With optB88-vdW, we obtain for TiMo2Sb [P42/mmc] (remark: doubtful: it includes the strain energy of another functional's geometry) a heat of formation of -0.13 eV atom⁻¹.

With OFR2, we obtain for InSnSb [F-43m] a heat of formation of 0.21 eV atom⁻¹.

With N12, we obtain for BaSr2As2 [P-3m1] a heat of formation of -0.88 eV atom⁻¹.

With BLYP, we obtain for MgRhSi [P-62m] a heat of formation of -0.54 eV atom⁻¹.

Calculations on ordered Ba2.5Ca1.5Cd [P1] with PBEsol yield a heat of formation of -0.11 eV atom⁻¹.

Calculations on ordered CdS0.8Se0.2 [Cm] with PBEsol yield a heat of formation of -0.63 eV atom⁻¹.

Calculations on CaCu2Al [R-3m] with rev-vdW-DF2 (remark: doubtful: it includes the strain energy of another functional's geometry) yield a heat of formation of -0.27 eV atom⁻¹.

Calculations on HfTiNbN3 [I4mm] with SevenNet-0 (machine-learned potential) yield a heat of formation of -1.54 eV atom⁻¹.

Calculations on NiPbO3 [R-3] with HSE06 (remark: doubtful: it relaxed to a cell whose proportions differ from the given one's by over 8%) yield a heat of formation of -0.87 eV atom⁻¹.

With r2SCAN+SOC, we obtain for GaAl2N3 [Imm2] a heat of formation of -1.29 eV atom⁻¹.

With PET-OMAD-S (machine-learned potential), we obtain for ordered Sn0.5Ge0.5 [Imm2] a heat of formation of 0.03 eV atom⁻¹.

With r2SCAN+SOC, we obtain for InGaB3N5 [Cm] (remark: doubtful: it includes the strain energy of another functional's geometry) a heat of formation of -0.52 eV atom⁻¹.

With HSE06, we obtain for Zn3Sn3Sb4P2 [Cm] (remark: doubtful: it includes the strain energy of another functional's geometry) a heat of formation of -0.10 eV atom⁻¹.

Calculations on Hg7S3SeTe3 [R3m] with PET-OMat-S (machine-learned potential) yield a heat of formation of -0.12 eV atom⁻¹.

Calculations on Hf3RuGa2 [P4/mmm] with LDA yield a heat of formation of -0.49 eV atom⁻¹.

Calculations on Na2ZrF6 [P-31m] with r2SCAN+D3(BJ) yield a heat of formation of -3.65 eV atom⁻¹.

Calculations on PtPd2In [P4/mmm] with RPA@r2SCAN yield a heat of formation of -0.47 eV atom⁻¹.

Calculations on InBY4Sb6 [Cm] with MACE-MPA-0 (machine-learned potential) yield a heat of formation of -0.31 eV atom⁻¹.

With PBEsol+D3(BJ), we obtain for CsKLi4AsP [Pmm2] a heat of formation of -0.59 eV atom⁻¹.

With HSE06, we obtain for Ga2AlN2P [Imm2] a heat of formation of -0.58 eV atom⁻¹.

Calculations on CuAgSn2N2O2 [Pm] with r2SCAN yield a heat of formation of -0.36 eV atom⁻¹.

With r2SCAN+D3(BJ), we obtain for Sr5Ga [P4/mmm] (remark: doubtful: it includes the strain energy of another functional's geometry) a heat of formation of -0.13 eV atom⁻¹.

With HSE06, we obtain for vacancy-ordered double perovskite Rb2TeBr6 [Fm-3m] a heat of formation of -1.16 eV atom⁻¹.

With SCAN, we obtain for Zr2InZn6 [P6/mmm] (remark: doubtful: it includes the strain energy of another functional's geometry) a heat of formation of -0.22 eV atom⁻¹.

Calculations on Y6Zn3AlGa2 [Immm] with PBEsol yield a heat of formation of -0.49 eV atom⁻¹.

With r2SCAN, we obtain for ordered Cd0.2Hg0.2Zn0.6S [R3m] a heat of formation of -0.77 eV atom⁻¹.

With TPSS, we obtain for Pd3TeS3Se2 [Cm] (remark: doubtful: it includes the strain energy of another functional's geometry) a heat of formation of -0.18 eV atom⁻¹.

Calculations on W2Ru2CN [Imm2] with mBEEF (remark: doubtful: it includes the strain energy of another functional's geometry) yield a heat of formation of 0.26 eV atom⁻¹.

Calculations on Heusler ZrNi2In with LDA yield a heat of formation of -0.46 eV atom⁻¹.

With PBEsol, we obtain for SrMg6Al2 [P4/mmm] a heat of formation of -0.06 eV atom⁻¹.

Calculations on PbCd3Se2Te2 [Amm2] with rSCAN (remark: doubtful: it includes the strain energy of another functional's geometry) yield a heat of formation of -0.56 eV atom⁻¹.

Calculations on Sn3Si7 [I-4m2] with AM05+SOC (remark: doubtful: it includes the strain energy of another functional's geometry) yield a heat of formation of 0.13 eV atom⁻¹.